Pt6Cu5Al (C2/m), Mn substituting for Cu (site 3 of 3), 1 in 15 / r2SCAN+rVV10 / density of states within about 0.4 eV of the Fermi level 0.515 states/eV per atom / spin polarisation near the Fermi level 2.89 % / net spin moment of the cell 4.479 μB / largest spin moment on one atom 3.943 μB
PtRhMo<sub>2</sub> (P4/mmm), neutral B interstitial (B<sub>i</sub>), supercell size: 32 atoms / DFT (PBEsol) / density of states within about 0.4 eV of the Fermi level 0.738 states/eV per atom
Sn<sub>2</sub>Y<sub>3</sub>Ge<sub>2</sub> (Cmcm) / BLYP / density of states within about 0.4 eV of the Fermi level 0.391 states/eV per atom
C15 V<sub>2</sub>Ta (Fd-3m), Au substitutional on vanadium (Au<sub>V</sub>), on 1 of 16 sublattice sites / DFT-LDA / density of states within about 0.4 eV of the Fermi level 0.829 states/eV per atom
rhombohedral CoRh2Sc4Zn (#166), titanium incorporated on the scandium sublattice (next to 1 Co, 4 Rh, 6 Sc and 3 Zn), substituted fraction x = 1/16 / r2SCAN meta-GGA / density of states within about 0.4 eV of the Fermi level 0.510 states/eV per atom
Sn<sub>3</sub>Pt<sub>2</sub>Sc<sub>3</sub> (P31m), neutral Sc-on-Sn antisite defect (ScSn), supercell size: 24 atoms / r2SCAN+SOC / density of states within about 0.4 eV of the Fermi level 0.462 states/eV per atom
Zr<sub>5</sub>Sc<sub>4</sub> (I4/mmm) / r2SCAN+SOC / density of states within about 0.4 eV of the Fermi level 1.334 states/eV per atom
Ga<sub>2</sub>Co<sub>2</sub>Sr (I4/mmm), neutral Co-on-Ga antisite defect (CoGa), supercell size: 25 atoms / HSE06 hybrid DFT / density of states within about 0.4 eV of the Fermi level 0.335 states/eV per atom / spin polarisation near the Fermi level 10.25 % / net spin moment of the cell 17.94 μB / largest spin moment on one atom 1.930 μB